Crystal	Case	Theory	Remark	Result
gas-phase reaction HfCpCl3 + B(OH)(OSiH3)2 → Hf(OB(OSiH3)2)Cl3 + CpH	second reactant: a molecular model of boron's hydroxyl; surface modeled: silica	transition-state theory with Eckart tunneling on PBE0-D3(BJ)//ωB97X-D3(BJ)	not checked against measurements; another of the model's groups binds in the highest saddle, which may lie too low; part of the path wasn't followed, so the barrier may be higher	log10 rate constant (cm3 molecule-1 s-1, 100 °C, high-P limit) -26.3; log10 rate constant (cm3 molecule-1 s-1, 200 °C, high-P limit) -24.4; log10 rate constant (cm3 molecule-1 s-1, 300 °C, high-P limit) -23.1; log10 rate constant (cm3 molecule-1 s-1, 400 °C, high-P limit) -22.1
gas-phase protolysis Ru(C2H5)Cp(CO)2 + N2H4 → Ru(NH2NH)(C2H5)(CO)2 + CpH	-	transition-state theory with Eckart tunneling on PW6B95-D3(BJ)//ωB97X-D3(BJ)	the same calculation in ωB97M-V missed its lab check on rates; part of the path wasn't followed, so the barrier may be higher	log10 rate constant (cm3 molecule-1 s-1, 100 °C, high-P limit) -30.9; log10 rate constant (cm3 molecule-1 s-1, 200 °C, high-P limit) -27.6; log10 rate constant (cm3 molecule-1 s-1, 300 °C, high-P limit) -25.4; log10 rate constant (cm3 molecule-1 s-1, 400 °C, high-P limit) -23.8
the gas-phase abstraction SiH2I2 + SiH3 → SiH2I + SiH3I	-	transition-state theory with Eckart tunneling on PBE0-D3(BJ)//ωB97X-D3(BJ)	-	log10 rate constant (cm3 molecule-1 s-1, 100 °C, high-P limit) -15.0; log10 rate constant (cm3 molecule-1 s-1, 200 °C, high-P limit) -14.7; log10 rate constant (cm3 molecule-1 s-1, 300 °C, high-P limit) -14.5; log10 rate constant (cm3 molecule-1 s-1, 400 °C, high-P limit) -14.3
gas-phase protolysis RhCp(CO)2 + CH3OH → Rh(CH3O)(CO)2 + CpH	-	transition-state theory with Eckart tunneling on PBE0-D3(BJ)//ωB97X-D3(BJ)	the same calculation in ωB97M-V missed its lab check on rates	log10 rate constant (cm3 molecule-1 s-1, 100 °C, high-P limit) -32.8; log10 rate constant (cm3 molecule-1 s-1, 200 °C, high-P limit) -27.6; log10 rate constant (cm3 molecule-1 s-1, 300 °C, high-P limit) -24.3; log10 rate constant (cm3 molecule-1 s-1, 400 °C, high-P limit) -22.4
the gas-phase oxygen transfer MoO2I2 + CO → MoOI2 + CO2	-	transition-state theory with Eckart tunneling on PW6B95-D3(BJ)//ωB97X-D3(BJ)	the same calculation in ωB97M-V missed its lab check on rates; needs a change of spin, so may be far slower	log10 of the high-pressure-limit rate constant (cm³ molecule⁻¹ s⁻¹) for the singlet pathway at 100 °C -29.3; log10 of the high-pressure-limit rate constant (cm³ molecule⁻¹ s⁻¹) for the singlet pathway at 200 °C -26.0; log10 of the high-pressure-limit rate constant (cm³ molecule⁻¹ s⁻¹) for the singlet pathway at 300 °C -23.9; log10 of the high-pressure-limit rate constant (cm³ molecule⁻¹ s⁻¹) for the singlet pathway at 400 °C -22.3
exchange reaction SiHCl<sub>3</sub>(g) + Al(CH<sub>3</sub>)<sub>3</sub>(g) → SiCl<sub>3</sub>CH<sub>3</sub>(g) + AlH(CH<sub>3</sub>)<sub>2</sub>(g)	-	transition-state theory with Eckart tunneling on CCSD(T)//ωB97X-D3(BJ)	not checked against measurements	log10 rate constant (cm3 molecule-1 s-1, 100 °C, high-P limit) -28.0; log10 rate constant (cm3 molecule-1 s-1, 200 °C, high-P limit) -25.3; log10 rate constant (cm3 molecule-1 s-1, 300 °C, high-P limit) -23.6; log10 rate constant (cm3 molecule-1 s-1, 400 °C, high-P limit) -22.3
the gas-phase oxidative addition Rh(Me-amd)(CO)2 + SiH4 → RhH(Me-amd)(SiH3)(CO)2	Me-amd: N,N'-dimethylacetamidinate	transition-state theory with Eckart tunneling on PW6B95-D3(BJ)//ωB97X-D3(BJ)	the same calculation in ωB97M-V missed its lab check on rates; may be far slower at low pressure	log10 rate constant (cm3 molecule-1 s-1, 100 °C, high-P limit) -20.9; log10 rate constant (cm3 molecule-1 s-1, 200 °C, high-P limit) -19.3; log10 rate constant (cm3 molecule-1 s-1, 300 °C, high-P limit) -18.3; log10 rate constant (cm3 molecule-1 s-1, 400 °C, high-P limit) -17.6
vapor-phase conversion of PtCl2(CO) into PtHCl2I(CO) via HI oxidative addition	-	transition-state theory with Eckart tunneling on CCSD(T)//ωB97X-D3(BJ)	the same calculation in ωB97M-V missed its lab check on rates; overstated, as the saddle lies below the reactants; may be far slower at low pressure; its basis overbinds saddles with such heavy atoms, so the barrier is probably too low	log10 rate constant (cm3 molecule-1 s-1, 100 °C, high-P limit) -9.6; log10 rate constant (cm3 molecule-1 s-1, 200 °C, high-P limit) -9.7; log10 rate constant (cm3 molecule-1 s-1, 300 °C, high-P limit) -9.9; log10 rate constant (cm3 molecule-1 s-1, 400 °C, high-P limit) -10.2
gas-phase protolysis Al(CH3CH(CH3)O)(CH3)2 + HCl → Al(CH3CH(CH3)O)(CH3)Cl + CH4	-	transition-state theory with Eckart tunneling on r2SCAN-D4//ωB97X-D3(BJ)	the same calculation in ωB97M-V missed its lab check on rates	log10 rate constant (cm3 molecule-1 s-1, 100 °C, high-P limit) -13.0; log10 rate constant (cm3 molecule-1 s-1, 200 °C, high-P limit) -13.2; log10 rate constant (cm3 molecule-1 s-1, 300 °C, high-P limit) -13.3; log10 rate constant (cm3 molecule-1 s-1, 400 °C, high-P limit) -13.3
exchange reaction GaF<sub>3</sub>(g) + BH<sub>3</sub>(g) → GaHF<sub>2</sub>(g) + BH<sub>2</sub>F(g)	-	transition-state theory with Eckart tunneling on PW6B95-D3(BJ)//ωB97X-D3(BJ)	not checked against measurements; in ωB97M-V at 300 °C it's limited by collisions, so only an upper bound; overstated, as the saddle lies below the reactants	log10 rate constant (cm3 molecule-1 s-1, 100 °C, high-P limit) -9.2; log10 rate constant (cm3 molecule-1 s-1, 200 °C, high-P limit) -9.2; log10 rate constant (cm3 molecule-1 s-1, 300 °C, high-P limit) -9.1; log10 rate constant (cm3 molecule-1 s-1, 400 °C, high-P limit) -9.1
gas-phase silylation Rh(C2H4)2Cp + SiH4 → Rh(C2H4)2(SiH3) + CpH	-	transition-state theory with Eckart tunneling on PBE0-D3(BJ)//ωB97X-D3(BJ)	not checked against measurements; a lower saddle may exist	log10 rate constant (cm3 molecule-1 s-1, 100 °C, high-P limit) -32.8; log10 rate constant (cm3 molecule-1 s-1, 200 °C, high-P limit) -28.7; log10 rate constant (cm3 molecule-1 s-1, 300 °C, high-P limit) -26.0; log10 rate constant (cm3 molecule-1 s-1, 400 °C, high-P limit) -24.0
protonolysis reaction Ga(CH<sub>3</sub>)<sub>3</sub>(g) + HCl(g) → Ga(CH<sub>3</sub>)<sub>2</sub>Cl(g) + CH<sub>4</sub>(g)	-	transition-state theory with Eckart tunneling on CCSD(T)//ωB97X-D3(BJ)	the same calculation in ωB97M-V missed its lab check on rates; its basis overbinds saddles with such heavy atoms, so the barrier is probably too low	log10 rate constant (cm3 molecule-1 s-1, 100 °C, high-P limit) -16.3; log10 rate constant (cm3 molecule-1 s-1, 200 °C, high-P limit) -15.6; log10 rate constant (cm3 molecule-1 s-1, 300 °C, high-P limit) -15.0; log10 rate constant (cm3 molecule-1 s-1, 400 °C, high-P limit) -14.7
protonolysis reaction SiBr<sub>4</sub>(g) + HCOOH(g) → SiBr<sub>3</sub>OCHO(g) + HBr(g)	-	transition-state theory with Eckart tunneling on CCSD(T)//ωB97X-D3(BJ)	the same calculation in ωB97M-V missed its lab check on rates; part of the path wasn't followed, so the barrier may be higher; its basis overbinds saddles with such heavy atoms, so the barrier is probably too low	log10 rate constant (cm3 molecule-1 s-1, 100 °C, high-P limit) -26.4; log10 rate constant (cm3 molecule-1 s-1, 200 °C, high-P limit) -23.9; log10 rate constant (cm3 molecule-1 s-1, 300 °C, high-P limit) -22.3; log10 rate constant (cm3 molecule-1 s-1, 400 °C, high-P limit) -21.1
gas-phase abstraction Ru(C6H6)(chd) + OH → Ru(cyclo[CH2CHCHCHCHCH])(C6H6) + H2O	chd: 1,3-cyclohexadiene	transition-state theory with Eckart tunneling on PBE0-D3(BJ)//ωB97X-D3(BJ)	not checked against measurements; in ωB97M-V at 300 °C it's limited by collisions, so only an upper bound; part of the path wasn't followed, so the barrier may be higher; overstated, as the saddle lies below the reactants	log10 rate constant (cm3 molecule-1 s-1, 100 °C, high-P limit) -9.3; log10 rate constant (cm3 molecule-1 s-1, 200 °C, high-P limit) -9.2; log10 rate constant (cm3 molecule-1 s-1, 300 °C, high-P limit) -9.2; log10 rate constant (cm3 molecule-1 s-1, 400 °C, high-P limit) -9.2
the gas-phase abstraction Ru(chd)(CO)3 + OH → Ru(cyclo[CH2CHCHCHCHCH])(CO)3 + H2O	chd: 1,3-cyclohexadiene	transition-state theory with Eckart tunneling on ωB97M-V//ωB97X-D3(BJ)	not checked against measurements; overstated, as the saddle lies below the reactants	log10 rate constant (cm3 molecule-1 s-1, 100 °C, high-P limit) -12.2; log10 rate constant (cm3 molecule-1 s-1, 200 °C, high-P limit) -12.3; log10 rate constant (cm3 molecule-1 s-1, 300 °C, high-P limit) -12.3; log10 rate constant (cm3 molecule-1 s-1, 400 °C, high-P limit) -12.3
the gas-phase abstraction InCl3 + H → InCl2 + HCl	-	transition-state theory with Eckart tunneling on r2SCAN-D4//ωB97X-D3(BJ)	overstated, as the saddle lies below the reactants	log10 rate constant (cm3 molecule-1 s-1, 100 °C, high-P limit) -8.7; log10 rate constant (cm3 molecule-1 s-1, 200 °C, high-P limit) -8.8; log10 rate constant (cm3 molecule-1 s-1, 300 °C, high-P limit) -8.9; log10 rate constant (cm3 molecule-1 s-1, 400 °C, high-P limit) -9.0
the gas-phase reaction Ru(C2H5)Cp(CO)2 + cyclo[CH2SiH2CH2SiH2] → Ru(CH2SiH2CH2SiH2CH2CH3)Cp(CO)2	second reactant: a molecular model of a carbosilane ring of two Si; surface modeled: a low-k organosilicate	transition-state theory with Eckart tunneling on PBE0-D3(BJ)//ωB97X-D3(BJ)	not checked against measurements; part of the path wasn't followed, so the barrier may be higher	log10 rate constant (cm3 molecule-1 s-1, 100 °C, high-P limit) -46.0; log10 rate constant (cm3 molecule-1 s-1, 200 °C, high-P limit) -39.6; log10 rate constant (cm3 molecule-1 s-1, 300 °C, high-P limit) -35.4; log10 rate constant (cm3 molecule-1 s-1, 400 °C, high-P limit) -32.4
vapor-phase conversion of RuF5 and SiH2Cl2 into RuHF4 and SiHCl2F by exchange of ligands	-	transition-state theory with Eckart tunneling on PBE0-D3(BJ)//ωB97X-D3(BJ)	not checked against measurements; overstated, as the saddle lies below the reactants	log10 rate constant (cm3 molecule-1 s-1, 100 °C, high-P limit) -9.6; log10 rate constant (cm3 molecule-1 s-1, 200 °C, high-P limit) -10.0; log10 rate constant (cm3 molecule-1 s-1, 300 °C, high-P limit) -10.7; log10 rate constant (cm3 molecule-1 s-1, 400 °C, high-P limit) -11.3
gas-phase protolysis RhCp(CO)2 + HI → RhI(CO)2 + CpH	-	transition-state theory with Eckart tunneling on r2SCAN-D4//ωB97X-D3(BJ)	the same calculation in ωB97M-V missed its lab check on rates	log10 rate constant (cm3 molecule-1 s-1, 100 °C, high-P limit) -23.8; log10 rate constant (cm3 molecule-1 s-1, 200 °C, high-P limit) -21.7; log10 rate constant (cm3 molecule-1 s-1, 300 °C, high-P limit) -20.3; log10 rate constant (cm3 molecule-1 s-1, 400 °C, high-P limit) -19.3
the gas-phase reaction Al(CH3)3 + Si(OH)3(Si(OH)3) → Al(Si(OH)3)(CH3)2 + Si(OH)3(CH3)	second reactant: a molecular model of an oxygen vacancy, which is an Si-Si bond; surface modeled: silica	transition-state theory with Eckart tunneling on PBE0-D3(BJ)//ωB97X-D3(BJ)	not checked against measurements; the pair has a much lower bound form, so the molecule may stay on the site instead; another of the model's groups binds in the highest saddle, which may lie too low	log10 rate constant (cm3 molecule-1 s-1, 100 °C, high-P limit) -23.7; log10 rate constant (cm3 molecule-1 s-1, 200 °C, high-P limit) -22.1; log10 rate constant (cm3 molecule-1 s-1, 300 °C, high-P limit) -21.1; log10 rate constant (cm3 molecule-1 s-1, 400 °C, high-P limit) -20.3
gas-phase abstraction reaction of H atoms with NbBr<sub>5</sub> to give NbBr<sub>4</sub> and HBr	-	transition-state theory with Eckart tunneling on PBE0-D3(BJ)//ωB97X-D3(BJ)	not checked against measurements	log10 rate constant (cm3 molecule-1 s-1, 100 °C, high-P limit) -9.7; log10 rate constant (cm3 molecule-1 s-1, 200 °C, high-P limit) -9.7; log10 rate constant (cm3 molecule-1 s-1, 300 °C, high-P limit) -9.7; log10 rate constant (cm3 molecule-1 s-1, 400 °C, high-P limit) -9.6
the gas-phase protolysis Ru(EtCp)(dmpd) + CH3OH → Ru(CH3O)(EtCp) + Hdmpd	Hdmpd: 2,4-dimethyl-1,3-pentadiene, dmpd: 2,4-dimethylpentadienyl	transition-state theory with Eckart tunneling on PBE0-D3(BJ)//ωB97X-D3(BJ)	the same calculation in ωB97M-V missed its lab check on rates	log10 rate constant (cm3 molecule-1 s-1, 100 °C, high-P limit) -30.8; log10 rate constant (cm3 molecule-1 s-1, 200 °C, high-P limit) -25.6; log10 rate constant (cm3 molecule-1 s-1, 300 °C, high-P limit) -22.5; log10 rate constant (cm3 molecule-1 s-1, 400 °C, high-P limit) -20.9
protonolysis reaction Rh(CH<sub>2</sub>CHCH<sub>2</sub>)<sub>3</sub>(g) + HCOOH(g) → Rh(CH<sub>2</sub>CHCH<sub>2</sub>)<sub>2</sub>(HCOO)(g) + CH<sub>3</sub>CHCH<sub>2</sub>(g)	-	transition-state theory with Eckart tunneling on ωB97M-V//ωB97X-D3(BJ)	this method missed its lab check on rates; part of the path wasn't followed, so the barrier may be higher	log10 rate constant (cm3 molecule-1 s-1, 100 °C, high-P limit) -22.0; log10 rate constant (cm3 molecule-1 s-1, 200 °C, high-P limit) -20.6; log10 rate constant (cm3 molecule-1 s-1, 300 °C, high-P limit) -19.7; log10 rate constant (cm3 molecule-1 s-1, 400 °C, high-P limit) -18.9
gas-phase reaction Ti(N(CH3)2)4 + C6H5OH → Ti(OC6H5)(N(CH3)2)3 + HN(CH3)2	second reactant: a molecular model of a phenolic hydroxyl; surface modeled: an oxidised carbon mask, or a resist	transition-state theory with Eckart tunneling on PW6B95-D3(BJ)//ωB97X-D3(BJ)	not checked against measurements; overstated, as the saddle lies below the reactants	log10 rate constant (cm3 molecule-1 s-1, 100 °C, high-P limit) -14.4; log10 rate constant (cm3 molecule-1 s-1, 200 °C, high-P limit) -14.8; log10 rate constant (cm3 molecule-1 s-1, 300 °C, high-P limit) -15.0; log10 rate constant (cm3 molecule-1 s-1, 400 °C, high-P limit) -15.2